First-principles data

At the RPBE//rev-vdW-DF2 level, the surface step CH3C(C)C(CH2)(CH3)O* + O* → CH3C(C)C(CH)(CH3)O* + OH* on the (0001) face of ruthenium (remark: not checked against measurements) shows a ΔE of reaction with adsorbates at infinite separation of 0.61 eV.
At the RPBE//r2SCAN+rVV10 level, the reaction Ru(EtCp)2 → C14H17Ru* + H* (dissociative adsorption) on bare Ir(111) (1.02 nm² cell) (remark: not checked against measurements; other bonds change too) shows an energy of the product relative to the separated reactants of 1.52 eV.
At the PBE0-D3(BJ) on r2SCAN+rVV10 geometries level, the reaction Al-O + HF → Al-F + H-O of one molecule with one Al-O bond in amorphous-phase HfAl2O5 (attack on Al bonded to 6 O, cleaving one typical 1.84 Å bond to O that links 3 Al, at 98° and 105° to that bond) (remark: the same calculation in r2SCAN+rVV10 missed its lab check on reaction energies; a learned potential made the glass; other bonds change too; the search is unsure in glasses with a metal; the molecule splits at another bond first; the attacked bond doesn't fully break) shows an energy of the product minus that of the free molecule plus the empty glass of -0.12 eV.
According to optB88-vdW//rev-vdW-DF2, CpAl(CH3CH(CH2)CH3)(ads) → Al(CH3CH(CH2)CH3)(ads) + Cp(ads) on the Al/Ir-terminated (110) surface of IrAl (remark: this method puts whole depositions too far uphill) has a ΔE of reaction with adsorbates at infinite separation of 0.03 eV.
At the rev-vdW-DF2 level, CH3CH2CH2CH2(a) → CH3CH2CH2CH(a) + H(a) on the Si-terminated (111) face of TiSi2, Strukturbericht C54 (remark: not checked against measurements) shows a ΔE of reaction with adsorbates at infinite separation of 0.34 eV.
At the r2SCAN+rVV10//rev-vdW-DF2 level, the reaction Al(C2H5)(Cp)* → Al(Cp)* + C2H5* on Al-terminated Al3Ti(110) (remark: this method puts whole depositions too far uphill) shows a ΔE of reaction with adsorbates at infinite separation of -0.05 eV.
According to RPBE//rev-vdW-DF2, the reaction CH3CH* → CH2CH* + H* on Si-terminated TaSi2(10-12) (remark: not checked against measurements) has a ΔE of reaction with adsorbates at infinite separation of 0.17 eV.
At the RPBE//r2SCAN+rVV10 level, the etch step *OH + *OH → *O + H2O(g) (H2O forming from OH and a neighbouring OH; once the site has reacted with 2 HF) on adsorbate-free, SrO-terminated (001) slab of tetragonal SrTiO3 (in-plane supercell area: 1.21 nm2) (remark: not checked against measurements; the initial surface may have a lower form) shows a reaction energy with the separated products as the final state of 1.33 eV and a surface reaction energy before product desorption of 0.75 eV.
According to r2SCAN+rVV10//rev-vdW-DF2, AlClI2* → AlI2* + Cl* on Al/Co-terminated CoAl(110) (remark: this method puts whole depositions too far uphill; an adsorbate has partly split; a bond is so stretched that an adsorbate may be little more than its pieces; the slab's lower magnetic state isn't used) has a ΔE of reaction with adsorbates at infinite separation of 0.12 eV.
According to RPBE//rev-vdW-DF2, the reaction Ta(CH3)* + H* → Ta* + CH4* on Al-terminated Al3Ta(110) (remark: this method puts whole depositions too far uphill) has a ΔE of reaction with adsorbates at infinite separation of -0.25 eV.
At the RPBE//rev-vdW-DF2 level, the reaction SiF* → F* + Si* on Si-terminated tetragonal WSi2(112) (remark: not checked against measurements; the surface itself rearranges) shows a ΔE of reaction with adsorbates at infinite separation of -0.67 eV.
According to rev-vdW-DF2//r2SCAN+rVV10, the reaction SiH2Cl* → SiHCl* + H* (decomposition of an adsorbed fragment; the group's H moves to a surface Si atom that is three or more bonds from its site, and its Si atom bonds to a surface Si atom that is two bonds from its site) at the two atoms of one dimer (Si-SiH2Cl and Ge-Cl) on otherwise clean silicon (001)-(2×1) surface (2.36 nm² simulation cell) (remark: not checked against measurements; a bare dimer is flat rather than buckled in some state) has an E_rxn of -0.31 eV and a ΔE_rxn, product at the best site found of -0.73 eV.